Computed values

| compound | symmetry | theory | result |
|---|---|---|---|
| CuHgInTe$_3$ | Cm | DFT (r2SCAN) | free path beyond which half of the heat is carried at 300 K by the Boltzmann equation in r2SCAN 80.0 nm; share of the heat-carrying phonons' scattering that is by four-phonon collisions at 300 K by the Boltzmann equation in r2SCAN 24.8 % |
| olivine-type CaYGaO$_4$ | - | DFT (r2SCAN) | free path beyond which half of the heat is carried at 300 K by the Boltzmann equation in r2SCAN 73.2 nm; mean lattice thermal conductivity with one isotope of each element at 300 K by the Boltzmann equation in r2SCAN 9.88 W/(m K); share of the heat-carrying phonons' scattering that is by four-phonon collisions at 300 K by the Boltzmann equation in r2SCAN 3.0 % |
| Y2MnFeO6 | P21/c | DFT (r2SCAN) | free path beyond which half of the heat is carried at 300 K by the Boltzmann equation in r2SCAN 29.6 nm; share of the heat-carrying phonons' scattering that is by four-phonon collisions at 300 K by the Boltzmann equation in r2SCAN 7.6 % |
| BaY$_4$Si$_5$O$_{17}$ | P2$_1$/m | DFT (r2SCAN) | free path beyond which half of the heat is carried at 300 K by the Boltzmann equation in r2SCAN 5.8 nm; share of the heat-carrying phonons' scattering that is by four-phonon collisions at 300 K by the Boltzmann equation in r2SCAN 21.6 % |
| ilmenite iron(II) titanate | R$\bar{3}$ | DFT (r2SCAN) | free path beyond which half of the heat is carried at 300 K by the Boltzmann equation in r2SCAN 16.6 nm; share of the heat-carrying phonons' scattering that is by four-phonon collisions at 300 K by the Boltzmann equation in r2SCAN 4.1 % |
| AgCuZnSnTe$_4$ | I$\bar{4}$ | DFT (r2SCAN) | free path beyond which half of the heat is carried at 300 K by the Boltzmann equation in r2SCAN 118.8 nm; share of the heat-carrying phonons' scattering that is by four-phonon collisions in r2SCAN at 300 K 19 % |
| AgCd$_2$GaTe$_4$ | Cm | r²SCAN+rVV10 | free path beyond which half of the heat is carried at 300 K by the Boltzmann equation in r2SCAN 27.5 nm; share of the heat-carrying phonons' scattering that is by four-phonon collisions at 300 K by the Boltzmann equation in r2SCAN 28.0 % |
| ScCrVSe$_4$ | Cm | DFT (r2SCAN) | free path beyond which half of the heat is carried at 300 K by the Boltzmann equation in r2SCAN 36.3 nm; share of the heat-carrying phonons' scattering that is by four-phonon collisions at 300 K by the Boltzmann equation in r2SCAN 3.8 % |